{"compound": "monoclinic HfO2", "space_group": "P2_1/c, #14", "system": "interstitial Co atom, net spin 2 μB at charge +3 and 1 μB at charge +2", "method": "HSE", "remark": "such values missed their lab check", "Franck–Condon energy EFC in final charge state +3, from the ground-state geometry of initial charge state +2 [eV]": 0.86, "Huang–Rhys factor in charge state +3, starting from the geometry of charge state +2": 19, "1D effective phonon energy ħΩ, charge +3, +3/+2 CCD [meV]": 38, "Franck–Condon energy EFC in final charge state +2, from the ground-state geometry of initial charge state +3 [eV]": 0.88, "Huang–Rhys factor in charge state +2, starting from the geometry of charge state +3": 19, "1D effective phonon energy ħΩ, charge +2, +3/+2 CCD [meV]": 38}